{"compound": "gaseous Sn(nBu)Cl2⁺", "system": "singlet, cation of: butyldichlorotin", "method": "ωB97X-D3(BJ)", "zero-point energy [eV]": 3.423}
{"compound": "gaseous Br2⁺", "system": "doublet, cation of: bromine", "method": "ωB97X-D3(BJ)", "zero-point energy [eV]": 0.025, "harmonic wavenumber [cm-1]": 404}
{"compound": "gaseous TeBr3⁺", "system": "singlet, cation of: tellurium tribromide", "method": "ωB97X-D3(BJ)", "zero-point energy [eV]": 0.074}
{"compound": "gaseous TiCl3(NMe2)⁻", "system": "doublet, anion of: trichloro(dimethylamido)titanium", "method": "ωB97X-D3(BJ)", "zero-point energy [eV]": 2.311}
{"compound": "gaseous Mg(OEt)⁻", "system": "singlet, anion of: ethoxomagnesium", "method": "ωB97X-D3(BJ)", "zero-point energy [eV]": 1.862}
{"compound": "gaseous GaMe2(SiH3)⁻", "system": "doublet, anion of: dimethyl(silyl)gallium", "method": "ωB97X-D3(BJ)", "zero-point energy [eV]": 2.561}
{"compound": "gaseous Cu(NH2)⁺", "system": "doublet, cation of: amidocopper", "method": "ωB97X-D3(BJ)", "zero-point energy [eV]": 0.640}
{"compound": "gaseous GaOBr⁺", "system": "doublet, cation of: bromooxogallium", "method": "ωB97X-D3(BJ)", "zero-point energy [eV]": 0.087}
{"compound": "gaseous Zn(OiPr)2⁺", "system": "doublet, cation of: diisopropoxozinc", "method": "ωB97X-D3(BJ)", "zero-point energy [eV]": 5.291}
{"compound": "gaseous NiO⁻", "system": "quartet, anion of: nickel monoxide", "method": "ωB97X-D3(BJ)", "remark": "a ground state's spin is unsure", "zero-point energy [eV]": 0.052, "harmonic wavenumber [cm-1]": 842}
{"compound": "gaseous ZnMe(hfac)⁻", "system": "doublet, anion of: (hexafluoroacetylacetonato)(methyl)zinc", "method": "ωB97X-D3(BJ)", "zero-point energy [eV]": 2.721}
{"compound": "gaseous BO⁺", "system": "singlet, cation of: boron monoxide", "method": "ωB97X-D3(BJ)", "zero-point energy [eV]": 0.124, "harmonic wavenumber [cm-1]": 1995}
{"compound": "gaseous Mo(SiMe3)F5", "system": "name: pentafluoro(trimethylsilyl)molybdenum", "method": "ωB97X-D3(BJ)", "remark": "the neutral has a lower form", "zero-point energy [eV]": 3.392}
{"compound": "gaseous Si(NMe2)2(OiPr)⁻", "system": "singlet, anion of: bis(dimethylamido)(isopropoxo)silicon", "method": "ωB97X-D3(BJ)", "zero-point energy [eV]": 7.140}
{"compound": "gaseous POI2", "system": "name: diiodooxophosphorus", "method": "ωB97X-D3(BJ)", "zero-point energy [eV]": 0.157}
{"compound": "gaseous NtBu⁻", "system": "doublet, anion of: tert-butylnitrene", "method": "ωB97X-D3(BJ)", "zero-point energy [eV]": 3.276}